Compound  Symmetry  System  Method  Result
Sr7Ca3  P-1  Ba substitutional on Sr (site 2 of 4), 1/21 substitution  PBEsol  a-axis lattice constant 5.778 angstrom; cell parameter along the b axis 8.191 angstrom; c lattice constant 10.85 angstrom; mean distance between the dopant and its 12 nearest neighbours 4.117 angstrom; ΔV/V (per-atom volumes) 0.494 %
NbMnNiAl  F-43m  -  r2SCAN  a-axis lattice constant 5.951 angstrom; ρ 7.359 g cm⁻³; nearest-neighbor distance averaged over all atoms 2.577 angstrom; average bond length from Al to its 8 closest atoms 2.577 angstrom
Pb5SnS5Se  Pm  -  r2SCAN  a-axis lattice constant 7.358 angstrom; cell parameter along the b axis 4.230 angstrom; c lattice constant 10.39 angstrom
ScHfCu  -  slab cut parallel to the (100) plane, ~8 Å thick  PBEsol  a-axis lattice constant 3.140 angstrom; cell parameter along the b axis 11.33 angstrom; nearest-neighbor distance averaged over all atoms 2.718 angstrom; geometric thickness (center to center of the outermost atoms) 6.122 angstrom
Ge2Sb4SeTe7  Cm  -  r2SCAN+rVV10  a-axis lattice constant 7.303 angstrom; cell parameter along the b axis 4.215 angstrom; c lattice constant 27.82 angstrom
Al2NP  P-4m2  C substitutional on N, 1/8 substitution  r2SCAN  a-axis lattice constant 3.437 angstrom; c lattice constant 5.039 angstrom; mean distance between the dopant and its 4 nearest neighbours 1.985 angstrom; ΔV/V (per-atom volumes) 0.516 %
MgRhF6  R-3  Sb substitutional on Rh, 1/4 substitution  r2SCAN  a-axis lattice constant 5.010 angstrom; c lattice constant 13.63 angstrom; mean distance between the dopant and its 6 nearest neighbours 1.890 angstrom; ΔV/V (per-atom volumes) 1.094 %
Mg4CuIn  C2/c  Zn substitutional on Mg (13-fold site), 1/16 substitution  r2SCAN  a-axis lattice constant 7.966 angstrom; cell parameter along the b axis 12.44 angstrom; c lattice constant 5.225 angstrom; mean distance between the dopant and its 13 nearest neighbours 3.094 angstrom; ΔV/V (per-atom volumes) -1.371 %
kesterite Cu2ZnSnS4  -  Rh substitutional on Zn, 1/4 substitution  r2SCAN  a-axis lattice constant 5.437 angstrom; c lattice constant 10.69 angstrom; mean distance between the dopant and its 4 nearest neighbours 2.297 angstrom; ΔV/V (per-atom volumes) -0.335 %
IrN2  P2_1/c  B substitutional on N (site 1 of 2), 1/24 substitution  r2SCAN  a-axis lattice constant 4.859 angstrom; cell parameter along the b axis 4.896 angstrom; c lattice constant 4.897 angstrom; average distance from the dopant atom to the nearest neighboring atom 1.392 angstrom; ΔV/V (per-atom volumes) 0.860 %
chalcopyrite CdGeAs2  -  Si substitutional on Ge, 1/8 substitution  r2SCAN  a-axis lattice constant 5.980 angstrom; c lattice constant 11.23 angstrom; mean distance between the dopant and its 4 nearest neighbours 2.372 angstrom; ΔV/V (per-atom volumes) -0.654 %
Mn2Ir2Co2GaSi  P-4m2  -  r2SCAN  a-axis lattice constant 4.135 angstrom; c lattice constant 5.889 angstrom
Ca2Pt4Ga3Al  P-4m2  -  r2SCAN  a-axis lattice constant 4.112 angstrom; c lattice constant 10.94 angstrom
zircon LuVO4  -  Gd substitutional on vanadium, 1/6 substitution  PBEsol  a-axis lattice constant 7.010 angstrom; c lattice constant 6.287 angstrom; mean distance between the dopant and its 4 nearest neighbours 2.091 angstrom; ΔV/V (per-atom volumes) 1.835 %
Cd4Zn2S3Te3  P3m1  -  r2SCAN  a-axis lattice constant 4.293 angstrom; c lattice constant 21.02 angstrom
CdIn2O4  I4_1/amd  vanadium substitutional on Cd, 1/4 substitution  r2SCAN  a-axis lattice constant 6.473 angstrom; c lattice constant 9.197 angstrom; mean distance between the dopant and its 4 nearest neighbours 1.968 angstrom; ΔV/V (per-atom volumes) -1.042 %
Ga2SeS  Pmn2_1  As substitutional on Se (site 1 of 2), 1/8 substitution  r2SCAN+D3(BJ)  a-axis lattice constant 3.692 angstrom; cell parameter along the b axis 15.52 angstrom; c lattice constant 6.386 angstrom; mean distance between the dopant and its 3 nearest neighbours 2.380 angstrom; ΔV/V (per-atom volumes) -1.074 %
Ti3VGe4Si4  C2  -  r2SCAN  a-axis lattice constant 4.853 angstrom; cell parameter along the b axis 8.364 angstrom; c lattice constant 8.582 angstrom
Ag5In  R32  Cd substitutional on In, 1/4 substitution  r2SCAN  a-axis lattice constant 5.070 angstrom; c lattice constant 14.45 angstrom; mean distance between the dopant and its 12 nearest neighbours 2.928 angstrom; ΔV/V (per-atom volumes) -0.352 %
TaCo2  Fd-3m  Cr substitutional on Co, 1/16 substitution  PBEsol  a-axis lattice constant 6.655 angstrom; mean distance between the dopant and its 6 nearest neighbours 2.314 angstrom; ΔV/V (per-atom volumes) 0.523 %
YB4  P4/mbm  Sc substitutional on Y, 1/8 substitution  r2SCAN  a-axis lattice constant 7.082 angstrom; c lattice constant 4.006 angstrom; mean distance between the dopant and its 18 nearest neighbours 2.798 angstrom; ΔV/V (per-atom volumes) -0.882 %
Cd5ZnSe5Te  Pmm2  -  HSE06  a-axis lattice constant 4.330 angstrom; cell parameter along the b axis 4.349 angstrom; c lattice constant 18.46 angstrom
YCoC  P4_2/mmc  B substitutional on C, 1/8 substitution  r2SCAN  a-axis lattice constant 3.652 angstrom; c lattice constant 6.937 angstrom; mean distance between the dopant and its 2 nearest neighbours 1.858 angstrom; ΔV/V (per-atom volumes) 1.339 %
SrLaAgSeTe2  Cmcm  Cl substitutional on Se, 1/6 substitution  r2SCAN  a-axis lattice constant 4.483 angstrom; cell parameter along the b axis 14.76 angstrom; c lattice constant 11.25 angstrom; mean distance between the dopant and its 6 nearest neighbours 3.172 angstrom; ΔV/V (per-atom volumes) -0.123 %